Computed values

Q: What does DFT (r2SCAN) give for Na2Mg2Zr8Cd3N4 [P-3m1]?
A: The theoretical band gap is 0.00 eV.

Measurements on ZrSiSe (tetragonal P4/nmm) find a bulk modulus of 80 GPa (298 K, Birch-Murnaghan fit, B0' = 16, high-pressure synchrotron XRD).
Task: estimate the r2SCAN+rVV10 result for ZrSiSe [I4/mmm].
Answer: bulk modulus 62 GPa

Task: estimate the DFT (r2SCAN) result for the (100) surface plane of calcium cadmium oxide Ca$_3$CdO$_4$ [I4/mmm].
Answer: surface energy 0.77 J/m²

Q: What does r2SCAN+rVV10 give for the (0001) surface plane of SnThLaCs$_3$S$_6$ [P6$_3$22] (remark: may be polar)?
A: The surface energy is 1.00 J/m².

Q: What does r2SCAN+rVV10 give for SrThSbS [P4/nmm]?
A: The energy of formation is -1.72 eV per atom.

Task: estimate the r2SCAN+rVV10 result for the potassium magnesium bromide K$_2$MgBr$_4$ [I4/mmm].
Answer: bulk modulus 22 GPa

Q: What does DFT (r2SCAN) give for SnGe4 [I41/a]?
A: The volume is 25.2 Å³ per atom.

Q: What does DFT (r2SCAN) give for Zn7GeRuMo15O56 [P1]?
A: The volume is 17.7 Å³ per atom.

Q: What does DFT (r2SCAN) give for the palladium boride Pd$_6$B [C2/c]?
A: The shear modulus is 42 GPa and the Young's modulus is 116 GPa.

Task: estimate the HSEsol result for AgMg26Se26I [F-43m].
Answer: density 3.43 g/cm³ and energy above competing phases 51 meV/atom

Task: estimate the r2SCAN+U+rVV10 result for Mo$_9$O$_{23}$F$_8$ [Cm].
Answer: shear modulus 39 GPa and Young's modulus 95 GPa

Q: What does r2SCAN+U+rVV10 give for the lithium cobalt oxide Li$_2$Co$_3$O$_6$ [P$\bar{3}$m1]?
A: The bulk modulus is 117 GPa.

Task: estimate the DFT-PBEsol result for the (100) surface plane of magnesium palladium telluride MgPd$_5$Te [P4/mmm].
Answer: work function 4.60 eV

Q: What does DFT (r2SCAN) give for the (0001) surface of Zr5N6 [R-3m]?
A: The work function is 5.62 eV.

Task: estimate the HSE06 with spin-orbit coupling where it matters, at 300 K result for the gold scandium oxide AuScO$_2$ [R$\bar{3}$m].
Answer: density-of-states mass of the holes in HSE06 2.23 mₑ

Task: estimate the DFT (r2SCAN) result for Nb$_9$O$_{25}$P [C2].
Answer: shear modulus 77 GPa and Young's modulus 200 GPa